Calculated properties

We ran collision-limit rate theory on ωB97M-V//ωB97X-D3(BJ) on the gas-phase ligand-exchange reaction HfH3F + AlH3 → HfH4 + AlH2F (remark: not checked against measurements; no saddle was found, and the real rate may be far lower; the pair may be trapped as a complex) and found that its log10 of an upper limit on the reaction probability per collision at 100 °C in the high-pressure limit is -9.2, its log10 of an upper limit on the reaction probability per collision at 200 °C in the high-pressure limit is -7.3, its log10 of an upper limit on the reaction probability per collision at 300 °C in the high-pressure limit is -6.0 and its log10 of an upper limit on the reaction probability per collision at 400 °C in the high-pressure limit is -5.2.
We ran collision-limit rate theory on ωB97M-V//ωB97X-D3(BJ) on the gas-phase ligand exchange Co(tmeda)Cl2 + SiH3N(CH3)2 → Co(N(CH3)2)(tmeda)Cl + SiH3Cl (tmeda: tetramethylethylenediamine) (remark: not checked against measurements; no saddle was found, and the real rate may be far lower) and found that its log10 of an upper limit on the reaction probability per collision at 100 °C in the high-pressure limit is -13.9, its log10 of an upper limit on the reaction probability per collision at 200 °C in the high-pressure limit is -11.2, its log10 of an upper limit on the reaction probability per collision at 300 °C in the high-pressure limit is -9.4 and its log10 of an upper limit on the reaction probability per collision at 400 °C in the high-pressure limit is -8.1.
We ran collision-limit rate theory on ωB97M-V//ωB97X-D3(BJ) on the gas-phase ligand-exchange reaction TaH3Cl2 + BH3 → TaH4Cl + BH2Cl (remark: not checked against measurements; no saddle was found, and the real rate may be far lower; the pair may be trapped as a complex) and found that its log10 of an upper limit on the reaction probability per collision at 100 °C in the high-pressure limit is -13.7, its log10 of an upper limit on the reaction probability per collision at 200 °C in the high-pressure limit is -10.6, its log10 of an upper limit on the reaction probability per collision at 300 °C in the high-pressure limit is -8.6 and its log10 of an upper limit on the reaction probability per collision at 400 °C in the high-pressure limit is -7.2.